DFT results

With DFT (PBEsol), we obtain for MgY2Rh2 in Immm, no. 71 (pressurized to 1.5 GPa) (remark: without LO-TO splitting) an ω_max(Γ) of 331 1/cm.

Calculations on Ba2TlVO6 in Fm-3m, no. 225 with r2SCAN meta-GGA (remark: doubtful) yield a hole effective mass (harmonic mean over directions) of 1.491 m0.

With r2SCAN meta-GGA, we obtain for HfTaC2 in R-3m, no. 166 a V/N of 11.7 Å^3/atom.

Calculations on Rb2BeCdAs2 in P-4m2, no. 115 with DFT (PBEsol) (remark: without LO-TO splitting) yield an ω_max(Γ) of 351 1/cm.